First-principles data

pyridine adsorbed on bare C54-TiSi2(001), non-dissociative adsorption, θ = 0.64 nm⁻² / rev-vdW-DF2 (remark: the thin slab distorts; the surface is metastable, as it has a lower form) / shortest bond from adsorbate N to surface Ti 2.28 Å
NO on O-terminated TiN(111), with 1 ML O in the next-layer N sites and 1/3 of the O atoms capped by H, non-dissociative adsorption, θ = 1.08 nm⁻² / r2SCAN+rVV10 (remark: an idealized termination; a bond of the surface opens) / shortest bond from adsorbate N to surface Ti 2.00 Å / shortest bond from adsorbate O to surface Ti 1.86 Å / largest change in N-O bond length on adsorption 0.273 Å